Simulation summary

* ZrNbAlC in P-3m1: DFT-PBEsol density of states within about 0.2 eV of the Fermi level 0.333 states/eV per atom, shear modulus (Hill average) 109.5 GPa, Young's modulus (Hill average) 265.7 GPa, energy relative to the P63mc structure 23.74 meV/atom, Poisson's ratio (Hill average) 0.213, longitudinal speed of sound in a polycrystal 7.118 km/s